ordered Hf$_{0.5}$Zr$_{0.5}$O$_{2}$ in Pc, H at an interstitial site ($\mathrm{H_{i}}$), polar o-phase, (001) planes stacked Hf/Zr/Hf/Zr, q = 0, spin state S = 1/2, local symmetry ~C1 by r²SCAN on HSE06 geometries (remark: this charge is never the stable one) → net spin magnetization summed over all H sites 0.20 electrons, net spin magnetization summed over all Hf sites 0.09 electrons, net spin magnetization summed over all O sites 0.27 electrons, net spin magnetization summed over all Zr sites 0.43 electrons
HfO2 in Pca21, interstitial H next to interstitial H, charge +1, spin 1/2, about C1 symmetry by hybrid DFT (HSE06) (remark: this charge is never the stable one; the electron may be partly the host's own) → net spin magnetization summed over all H sites 0.28 electrons, net spin magnetization summed over all Hf sites 0.40 electrons, net spin magnetization summed over all O sites 0.32 electrons